Simulation summary

| Crystal | Symmetry | Case | Method | Remark | Result |
|---|---|---|---|---|---|
| Co8P8Te5Se3 | P1 | - | SOGGA | doubtful: the gap is so narrow that the bands may be inverted | electron effective mass m* 1.48 mₑ |
| Y<sub>4</sub>CoPd | C2/c | (001) surface plane, 10.2 Å thick | HSE06 hybrid DFT | - | E<sub>vac</sub> − E<sub>F</sub> 2.98 eV |
| LuCuIn | P31m | Zr substituting for Lu, 1 in 9 | HSE06 hybrid DFT | - | substitution energy 0.59 eV |
| TiMnFeAl | F-43m | Sn substituting for Al, sublattice concentration 1/8 | r2SCAN meta-GGA | doubtful | mean density of states in a window of roughly ±0.4 eV centred on E<sub>F</sub> 0.557 states/eV per atom; spin polarisation near the Fermi level -11.43 %; net spin magnetisation per cell 33.58 μB; maximum site-projected spin moment 3.398 μB |